DFT results

Q: What does PBEsol give for Lu2 N1 (space group R-3m) (with the lattice vectors of Sc₂N)?
A: The lowest zone-center optical phonon frequency (negative if imaginary) is 123.9 1/cm, the basal-plane ρe-ph at 300 K is 14.94 micro-ohm cm, the phonon-induced electrical resistivity in the c direction at 300 K is 36.35 micro-ohm cm, the electron-phonon coupling constant λ is 0.318 and the electron mean free path at 300 K is 7.093 nm.